Computed values

ordered Ga0.75Al0.25P (Pmm2, orthorhombic) was studied in DFT-PBE, where its calculated band gap equals 1.61 eV.
Ti2CN (P4/mmm, tetragonal) (+1% biaxial strain in the (001) plane) was studied in LDA (VWN) (remark: doubtful: it includes the strain energy of another functional's geometry), where its energy relative to the unstrained cell equals 10.66 meV/atom.
CuGaCr2Se6 (R3, rhombohedral) was studied in HSEsol, where its calculated band gap equals 0.00 eV.
Mn2PI (Cm, monoclinic) was studied in SevenNet-0 (machine-learned potential) (remark: doubtful: it relaxed to a cell whose proportions differ from the given one's by over 8%), where its formation energy equals -0.11 eV/atom.